DFT results

At the DFT (PBEsol) level, MoB-type WB (112) shows a work function of 4.89 eV. According to DFT (r2SCAN), BeCdSi$_2$P$_4$ [I$\bar{4}$] has a rise of the highest Raman-active line for 1% of linear compression of 22.0 cm⁻¹.